diamond-cubic germanium [#227], nearest-neighbor As_Ge–C_Ge pair, total spin moment of 1 μB in the 0 charge state and 0 μB in the -1 charge state
functional: HISS
remark: the pair isn't bound at some charges; this method missed its lab check
acceptor level (-1/0) above E_v: 0.86 eV
acceptor level (-1/0) below E_c: 0.20 eV

SiO2(101) (α-cristobalite, OSiMe3: 2.4 nm⁻², OH: 2.4 nm⁻²), Ta atom (bonded to 5 F, and to O of the surface) of intact adsorbed TaF5, θ = 0.61 nm⁻²
functional: HSE06 ΔSCF on r2SCAN+rVV10 geometries
remark: not checked against measurements; one of several forms of this termination; less sure, as electrons probably drifted into a level that the hole pulls down; less sure for a transition metal in a compound
Ta 4f7/2 core-level shift with respect to Ta bound to 5 F atoms in gaseous TaF5: -2.18 eV

amorphous gallium-zinc oxide (5:1 Ga:Zn), O atom (bonded to 3 Ga; 2.87 Å from the defect) (the lower in shift of 2 such) at an O vacancy holding one H (charge +1; as H on metal; the missing O was bonded to 3 Ga and 1 Zn; nearest metals Ga at 1.7 Å, Ga at 2.1 Å, Ga at 2.3 Å, Zn at 2.8 Å and Ga at 3.5 Å)
functional: r2SCAN
remark: not checked against measurements; a learned potential made the glass; without the cell's charged background, about 0.2 eV higher per unit of positive charge; with the core hole its sign may differ
initial-state oxygen 1s core-electron binding energy minus its mean value in the film without defects: 0.19 eV
initial-state ΔBE(O 1s) vs. the same atom without the defect: -0.01 eV

clean Mo(110), F atom (bonded to Ti, and to Mo of the surface; one of 3 alike) of intact adsorbed TiF4, θ = 0.89 nm⁻²
functional: r2SCAN ΔSCF on r2SCAN+rVV10 geometries
remark: its lab check passed, but had no case like this
BE(F 1s) relative to the Fermi edge with single-line experimental calibration: 684.45 eV

rutile stannic oxide [#136], point defect Ru_Sn, charge 0, spin 1, about D2h symmetry, nucleus: Sn with 6 O at 2.06 to 2.07 Å, 3.19 Å from the atom with the most spin, mean of 2 alike
functional: PBEsol on HSE06 geometries
remark: the isotropic part lacks core polarization
isotropic component of the tin-119 hyperfine tensor: 239 MHz
A_dip(¹¹⁹Sn) (A∥ = A_iso + 2A_dip): 1.47 MHz

non-crystalline In–Ga–Zn oxide with [In]:[Ga]:[Zn] = 2:1:2, In atom (bonded to 5 O and 1 H; to 5 O without the defect; 2.22 Å from the defect) at interstitial H (charge -1; as H on metal; nearest metals In at 1.8 Å, In at 2.2 Å, Ga at 2.7 Å, Zn at 2.8 Å and Ga at 2.9 Å)
functional: HSE06 on r2SCAN geometries
remark: such values missed their lab check, which had only other elements; a learned potential made the glass; usually not the lowest form at this charge
¹¹⁵In NQCC (C_Q): -127 MHz

aniline adsorbed on graphite(0001), coverage 0.77 per nm², intact
functional: r2SCAN+rVV10
energy of adsorption, negative when adsorption is favorable: -0.61 eV

single In adatom on free-standing pristine monolayer h-BN under 6% biaxial tensile strain, at the saddle point for penetration through the sheet
functional: r2SCAN+rVV10
deformation energy of the sheet: 10.32 eV

tetragonal MoSi2(110) ∥ 3C-SiC(111) (Si-terminated) coincidence interface with Ru on an Si site, solute coverage 1 atom per 0.71 nm², 4:9 coincidence cell, 0.1° rotation, SiC strained -2% and -2.3%
functional: r2SCAN
remark: this method missed its lab check; an idealized interface, with no sites tried inside the SiC; may not be fully relaxed; includes a transfer of charge that parted faces wouldn't have
Rice-Wang embrittlement energy per solute atom, signed negative for embrittlers and positive for cohesion enhancers, solute ending up on the SiC fracture surface: 0.88 eV
change in Griffith work of interfacial separation due to the solute, per unit area, solute on the SiC free surface after cleavage: 0.20 J m-2

Al(CH3)2 + NiCl2 → Al(CH3)2Cl + NiCl reaction with all species adsorbed on Al-terminated NiAl(100)
functional: harmonic transition-state theory on r2SCAN+rVV10//rev-vdW-DF2
remark: the same calculation in rev-vdW-DF2 missed its lab check on barriers; close to its periodic image, so may depend on the cell's size; further bonds break past the saddle
lg(k_f/s⁻¹) at 200 °C, site-normalised, unit coverages: 6.8
lg(k_f/s⁻¹) at 300 °C, site-normalised, unit coverages: 7.8
lg(k_f/s⁻¹) at 400 °C, site-normalised, unit coverages: 8.5
log10 of the reverse reaction rate per site in s⁻¹ at unit coverages and 300 °C: 9.3

oxygen vacancy near the a-Y2O3/a-SiO2 interface, 0.7 Å from interface 1 in a-Y2O3, coordinated by 1 Si and 3 Y
functional: r2SCAN
remark: one site in one model; shallow levels aren't counted; a nearby site is lower; a lower state of another sort isn't counted; a lower structure may be missing
lowest-formation-energy charge state with the Fermi level at the valence band edge of amorphous Y2O3: 2 e
stable defect charge for the Fermi level at the bottom of the conduction band of amorphous Y2O3: 0.00 e

Si2N2O [Cmc21], sinoite structure, axes c < b < a, in shear on (100) along [001], other stresses relaxed
functional: r2SCAN
Cauchy shear stress τ under 21% shear deformation: 13.7 GPa
Cauchy shear stress τ under 24.5% shear deformation: 15.9 GPa
Cauchy shear stress τ under 28% shear deformation: 17.9 GPa
Cauchy shear stress τ under 31.5% shear deformation: 19.1 GPa
Cauchy shear stress τ under 32.4% shear deformation: 19.2 GPa
Cauchy shear stress τ under 33.2% shear deformation: 19.2 GPa

hafnium orthosilicate [#141], nearest-neighbor Al_Si–N_O pair, charge +3, spin 1/2, about C1 symmetry, nucleus: Al with 4 O at 1.70 to 1.81 Å, part of the defect, 2.91 Å from the atom with the most spin
functional: DD-PBE0 on HSE06 geometries
remark: the isotropic part lacks core polarization
isotropic hyperfine parameter a for ²⁷Al: -0.56 MHz
²⁷Al dipolar hyperfine coupling b (A_∥ = a_iso + 2b): 0.70 MHz

hydroxylated monoclinic HfO2(001), with 7.6 bridging OH per nm², surface Hf atom (bonded to 6 O, and to F of the adsorbate; 1.1 Å below the adsorbate-free surface's top heavy atom) beside intact adsorbed XeF2, coverage 0.95 per nm²
functional: HSE06 ΔSCF on r2SCAN+rVV10 geometries
remark: its lab check passed, but had no case like this; at best metastable, as a reacted form is lower; less sure for a transition metal in a compound
Hf 4f7/2 BE shift from the substrate signal: 0.05 eV

an O vacancy near the interface of HfO2 on Ge(001), 3.5 Å into the amorphous HfO2 from interface 2, the lower (001) face of Ge against HfO2, at a site bonded to 3 Hf, Fermi level at the VBM of Ge, against O2 molecules
functional: HISS
remark: one site in one model; the defect moves or rebonds away from this site; not checked against measurements
E_f (q = 0): 3.56 eV

non-crystalline In–Ga–Zn oxide with [In]:[Ga]:[Zn] = 3:2:1, Ga atom (bonded to 4 O; 3.30 Å from the defect) at interstitial H (charge -1; as H on metal; nearest metals Ga at 1.7 Å, In at 2.1 Å, In at 2.1 Å, In at 2.9 Å and Ga at 3.2 Å)
functional: HSE06 on r2SCAN geometries
remark: such values missed their lab check; a learned potential made the glass; usually not the lowest form at this charge
⁷¹Ga quadrupolar coupling constant C_Q: 18.6 MHz